When a (113) slab of Pt5ZnAs in P4/mmm is calculated with r2SCAN+rVV10, the electron work function is 5.28 eV.
When a (112) slab of Ca3Au4In7 in C2/m is calculated with RPBE, the DFT-RPBE adsorption energy E_ads of N is 0.80 eV.
When ZnC6O8N2·2H2O in C2/c is calculated with r2SCAN+rVV10, the modulus of rigidity is 15 GPa and the tensile modulus is 38 GPa.
When a (312) slab of TiW7 in P4/mmm is calculated with DFT-r2SCAN, the electron work function is 4.18 eV.
We ran DFT-PBEsol on a (001) slab of β-tantalum in P4_2/mnm and found that its surface energy is 2.79 J/m2. Measurements on Ta (Im-3m) find a mean surface energy of 2.5 J/m² (solid-vapor, at the melting point).
When a (11-1) slab of Ag2In2TeSe3 in C2 is calculated with DFT-r2SCAN, the surface energy is 0.32 J/m2.
We ran DFT-r2SCAN on ZrMoAl6 in P4/mmm and found that its bulk modulus B is 128 GPa.
When KZnP in P6_3/mmc is calculated with DFT-r2SCAN, the modulus of rigidity is 30 GPa and the tensile modulus is 73 GPa.
When MgCdSeS in P3m1 is calculated with DFT-HSE06, the net magnetization is 0.00 μB/atom.
We ran DFT-r2SCAN on a (210) slab of cubic Laves phase HfNi2 (spin-unpolarized) and found that its surface energy is 2.39 J/m2.
When PtIn31Sb32 in P-43m is calculated with r2SCAN+rVV10, the ρ_calc is 5.78 g/cm3, the energy above the lowest-energy combination of other phases is 34 meV atom⁻¹, the atomization energy per atom is 2.96 eV per atom and the Fermi-level density of states is 0.20 per eV per atom.
We ran r2SCAN+rVV10, against HSE06's band edges on P on S's site in cinnabar (HgS) in P3221 and found that its trap depth of the deepest defect level, relative to the nearest band edge is 0.84 eV, its depth of the donor charge transition level from the CBM is 1.37 eV, its acceptor level position above Ev is 0.84 eV, its classical capture barrier height in the configuration coordinate diagram is 0.36 eV and its photon energy at the acceptor emission maximum is 0.87 eV.